Simulation summary

## LaIn3 (Pm-3m, cubic)
revPBE results
electronic density of states near the Fermi level (within about 0.2 eV): 0.530 states/eV per atom

## fluorite-type PtGa2 (Fm-3m, cubic)
r2SCAN results
electronic density of states near the Fermi level (within about 0.2 eV): 0.353 states/eV per atom
average Fermi velocity: 11.31 10⁵ m/s

## Li2AuGa (F-43m, cubic)
LDA results
electronic density of states near the Fermi level (within about 0.2 eV): 0.288 states/eV per atom
average Fermi velocity: 10.62 10⁵ m/s
G_Hill: 33.66 GPa
modulus of elasticity (Hill average): 88.41 GPa
elastic stiffness coefficient c11: 95.81 GPa
elastic stiffness coefficient c12: 70.34 GPa

## MoSi2-type Ti2Pd
PBE results
electronic density of states near the Fermi level (within about 0.2 eV): 0.617 states/eV per atom
average Fermi velocity: 4.148 10⁵ m/s